| Crystal | Space group | Theory | Theoretical band gap with spin-orbit coupling [eV] |
|---|---|---|---|
| ytterbium zinc phosphide YbZn$_{2}$P$_{2}$ | P-3m1 | r2SCAN | 0.00 |